| crystal | symmetry | theory | result |
|---|---|---|---|
| hexagonal SrAgP | P6$_{3}$/mmc, No. 194 | r²SCAN | 4d orbital population per Ag atom (occupied states) 9.8; occupied Ag 4d band center relative to the valence band maximum -5.57 eV; 3p orbital population per P atom (occupied states) 4.7; occupied P 3p band center relative to the valence band maximum -2.87 eV |
| monoclinic titanium trisulfide | P2$_{1}$/m, No. 11 | r2SCAN+rVV10 | 3d orbital population per Ti atom (occupied states) 2.7; occupied Ti 3d band center relative to the valence band maximum -2.69 eV; 3p orbital population per S atom (occupied states) 4.4; occupied S 3p band center relative to the valence band maximum -3.44 eV |
| cubic Ra$_{2}$CrPaO$_{6}$ | Fm-3m, No. 225 | r2SCAN+U | 3d orbital population per Cr atom (occupied states) 4.1; occupied Cr 3d band center relative to the valence band maximum -1.97 eV; 6d orbital population per Pa atom (occupied states) 1.8; occupied Pa 6d band center relative to the valence band maximum -3.61 eV; 5f orbital population per Pa atom (occupied states) 1.6; occupied Pa 5f band center relative to the valence band maximum -2.33 eV |
| MgV2Te2O10 | P-1 | r²SCAN | 3d orbital population per V atom (occupied states) 2.9; occupied V 3d band center relative to the valence band maximum -3.72 eV; 5s orbital population per Te atom (occupied states) 1.4; occupied Te 5s band center relative to the valence band maximum -8.10 eV; 5p orbital population per Te atom (occupied states) 1.8; occupied Te 5p band center relative to the valence band maximum -4.44 eV |
| C8H9BrN2O | P21 | r2SCAN+rVV10 | 2p orbital population per C atom (occupied states) 2.7; occupied C 2p band center relative to the valence band maximum -4.58 eV; 1s orbital population per H atom (occupied states) 0.6; occupied H 1s band center relative to the valence band maximum -5.75 eV; 2p orbital population per O atom (occupied states) 4.7; occupied O 2p band center relative to the valence band maximum -3.04 eV |
| monoclinic BaSr$_{8}$Au$_{4}$ | C2/m, No. 12 | r²SCAN | 5p orbital population per Ba atom (occupied states) 6.0; occupied Ba 5p band center relative to the Fermi level -15.03 eV; 5d orbital population per Au atom (occupied states) 9.9; occupied Au 5d band center relative to the Fermi level -4.92 eV |
| Pd6As2Se | C2/m | r²SCAN | 4d orbital population per Pd atom (occupied states) 9.2; occupied Pd 4d band center relative to the Fermi level -3.05 eV; 4s orbital population per As atom (occupied states) 1.6; occupied As 4s band center relative to the Fermi level -12.02 eV; 4p orbital population per As atom (occupied states) 3.3; occupied As 4p band center relative to the Fermi level -5.02 eV |
| Ba3Te2Se | Immm | r2SCAN+rVV10 | 5p orbital population per Ba atom (occupied states) 6.0; occupied Ba 5p band center relative to the valence band maximum -12.45 eV; 5s orbital population per Te atom (occupied states) 1.9; occupied Te 5s band center relative to the valence band maximum -9.25 eV; 5p orbital population per Te atom (occupied states) 5.4; occupied Te 5p band center relative to the valence band maximum -0.94 eV |
| monoclinic YbCuW$_{2}$O$_{8}$ | P2/c, No. 13 | r²SCAN | 5d orbital population per W atom (occupied states) 3.1; occupied W 5d band center relative to the Fermi level -6.38 eV; 2p orbital population per O atom (occupied states) 4.9; occupied O 2p band center relative to the Fermi level -4.82 eV |
| C18H24K2O8S2 | P-1 | r2SCAN+rVV10 | 3p orbital population per K atom (occupied states) 6.0; occupied K 3p band center relative to the valence band maximum -10.88 eV; 1s orbital population per H atom (occupied states) 0.7; occupied H 1s band center relative to the valence band maximum -4.89 eV; 2p orbital population per C atom (occupied states) 3.0; occupied C 2p band center relative to the valence band maximum -4.10 eV |
| Zr2Ni2Zn | Immm | r²SCAN | 4d orbital population per Zr atom (occupied states) 3.3; occupied Zr 4d band center relative to the Fermi level -2.16 eV; 3d orbital population per Ni atom (occupied states) 8.8; occupied Ni 3d band center relative to the Fermi level -2.44 eV; 3d orbital population per Zn atom (occupied states) 9.9; occupied Zn 3d band center relative to the Fermi level -7.38 eV |
| orthorhombic La$_{2}$Co$_{3}$Ge$_{5}$ | Ibam, No. 72 | r²SCAN | 4s orbital population per Ge atom (occupied states) 1.4; occupied Ge 4s band center relative to the Fermi level -8.70 eV; 4p orbital population per Ge atom (occupied states) 2.8; occupied Ge 4p band center relative to the Fermi level -3.28 eV |